DFT results

amorphous GeSe$_2$ network, one triplet O2 molecule, closest guest–host pair O···Se at 3.01 Å, in one cell's bottleneck centred 2.47 Å from the nearest atom of the glass without the guest; r²SCAN on r²SCAN+rVV10 geometries (remark: not checked against measurements; a learned potential made the glass; the search can miss sites where the gas takes an electron or reacts; the top is approximate, as no saddle converged); energy barrier for permeation from the gas phase to the highest saddle point on the most favourable path through the glass 0.60 eV; migration energy E$_m$ (deepest site to the peak of the lowest-barrier path across the glass) 0.68 eV